First-principles data

Formula; System; Functional; n-type Seebeck coefficient S at 10¹⁸ cm⁻³ and 600 K (CRTA) [μV K⁻¹]; Seebeck coefficient at 600 K and a hole concentration of 10¹⁸ cm⁻³ in the constant relaxation time approximation [μV K⁻¹]
chalcopyrite silver indium disulfide; temperature: 600, doping: 18; a constant relaxation time in r2SCAN; -339; 664